{"compound": "product adduct in the gas-phase ligand-exchange reaction of MoOF4 with AlI3 to give MoOF3I and AlFI2", "system": "singlet", "method": "ωB97X-V", "Al–F separation for the bond created by the reaction [Å]": 1.76, "Al-F Mayer bond order (bond formed by the reaction)": 0.71}
{"compound": "the reactant complex of the gas-phase ligand exchange TaF5 + Al(C2H5)3 → Ta(C2H5)F4 + Al(C2H5)2F", "system": "singlet", "method": "ωB97X-D3(BJ)", "Al–F separation for the bond created by the reaction [Å]": 2.05, "Al-F Mayer bond order (bond formed by the reaction)": 0.26}
{"compound": "product adduct in the gas-phase ligand-exchange reaction of MoF5 with Al(CH3)2Cl to give MoClF4 and Al(CH3)2F", "system": "doublet", "method": "ωB97X-V", "Al–F separation for the bond created by the reaction [Å]": 1.87, "Al-F Mayer bond order (bond formed by the reaction)": 0.50}
{"compound": "gaseous AlFCl⁺", "system": "singlet, cation of: chlorofluoroaluminium", "method": "ωB97X-D3(BJ)", "Al-F internuclear distance [Å]": 1.596, "Al-Cl internuclear distance [Å]": 1.987, "θ(Cl–Al–F) [deg]": 180}